Calculated properties

When a Ga atom (neighbours O at 1.87, 1.90 and 1.92 Å; nearest metal Ga at 2.81 Å; 1.77 Å from the defect) with the most spin in its sphere at an O vacancy (charge +1; the missing O was bonded to 1 Ga and 2 Zn; nearest metals Ga at 1.8 Å, Zn at 2.6 Å, Zn at 2.8 Å, In at 3.0 Å and Ga at 3.7 Å) in low-density amorphous InGaZnO4 (4.75 g/cm³) is calculated with LAK on r²SCAN geometries (remark: a learned potential made the glass; this form is never the stable one in HSE06), the integrated s spin density within the atom's PAW sphere is 0.152 electrons, the p-projected spin density integrated over the atomic PAW sphere is 0.111 electrons and the d-orbital spin population in the atom's PAW sphere is 0.004 electrons.